Computed values

According to DFT-LDA, an Ag$_{Zn}$ center in orthorhombic perovskite zinc metagermanate (1 out of 8) (remark: doubtful: it includes the strain energy of another functional's geometry) has a ΔE$_{sub}$ of 4.06 eV.
At the BEEF-vdW level, Sn substituting for Ga (9-fold site) in Gd4PdGa12 (Im-3m) (1 in 24) (remark: doubtful: it includes the strain energy of another functional's geometry) shows a ΔE$_{sub}$ of 0.29 eV.
According to HSE, a Zn$_{Cu}$ center in trigonal LaCuCdAs$_{2}$ (#156) (1 out of 6) has a ΔE$_{sub}$ of 0.44 eV.
According to r²SCAN, Au substituting for Cu (5-fold site) in La2PdCu3Zn4 (P-4m2) (1 in 12) has a ΔE$_{sub}$ of -1.06 eV.